Computed values

Al3 As1 Ga2 P4 (space group #44), (010)-plane biaxial strain: +2.4%, cell clamped out of plane; HSE06; calculated VBM–CBM gap 2.15 eV
magnesium tin zinc oxide Mg4SnZnO6 (space group #164); PBEsol; direction-averaged hole mass m_h (harmonic mean) 1.463 m0; shear modulus (VRH average) 70.25 GPa; Young's modulus E in the Hill approximation 182.3 GPa; stiffness matrix element C11 260.2 GPa; stiffness matrix element C12 94.20 GPa
Au1 P1 S2 (space group #8), +2.4% strain along [001], no Poisson relaxation; DD-RSH-CAM+SOC; calculated VBM–CBM gap 0.91 eV
Ge1 K6 Pb1 Se6 (space group #8); PBEsol+D3(BJ) (remark: doubtful: it includes the strain energy of another functional's geometry); E_form -0.92 eV atom⁻¹
Ta-Nb-Mo compound TaNb2Mo3 (space group #123); AM05; V/N 16.3 Å3/atom
Rb2NaCaF6 (space group Fm-3m), at 6 GPa; PBEsol (remark: without LO-TO splitting); top zone-centre optical mode 486 cm^-1
Ta-Ti-W compound Ta3TiW4 (space group #123); PET-OMAD-S (machine-learned potential); V/N 16.3 Å3/atom
ZnCd4S2Se3 (space group R3m); Stillinger-Weber (force field) (remark: without LO-TO splitting); top zone-centre optical mode 407 cm^-1
ZnSiN2 (space group R3m); rev-vdW-DF2; min. optical phonon freq. at Γ (imag. as negative) 164.6 cm^-1
barium digermanate (space group #15); SevenNet-0 (machine-learned potential); V/N 13.5 Å3/atom
C4 Ca2 N4 S3 Se1 (space group #1); PBEsol (remark: doubtful); direction-averaged hole mass m_h (harmonic mean) 1.325 m0
Mg2Cd2S3Se (space group Cm); TASK; conduction-band effective mass 0.28 m0